Q: What does PET-OMAD-S (machine-learned potential) give for Sc<sub>2</sub>Cu<sub>4</sub>Al<sub>3</sub>Ga<sub>3</sub> (space group P6/mmm) (superlattice with a 1 + 1 repeat)?
A: The elastic modulus C<sub>44</sub> is 59.01 GPa, the VRH Poisson's ratio is 0.245, the aggregate compressional wave velocity V<sub>P</sub> is 5.639 km/s, the transverse elastic wave velocity in the polycrystal is 3.278 km/s and the elastic-constant Debye temperature T<sub>D</sub> is 435.9 K.

Task: estimate the TASK result for a 2D form of Pb<sub>2</sub>Bi<sub>2</sub>S<sub>5</sub>.
Answer: E<sub>vac</sub> − E<sub>VBM</sub> 6.38 eV

Task: estimate the DFT (r2SCAN) result for SrY<sub>2</sub>Se<sub>2</sub>S<sub>2</sub> (space group P2/m) (superlattice with a 3 + 3 repeat).
Answer: E<sub>form</sub> -2.34 eV atom⁻¹

Task: estimate the r2SCAN+D3(BJ)-ATM result for ZrTiNb<sub>4</sub>Cd<sub>2</sub> (space group P-4m2) (superlattice with a 1 + 1 repeat).
Answer: volume per atom 18.6 A^3/atom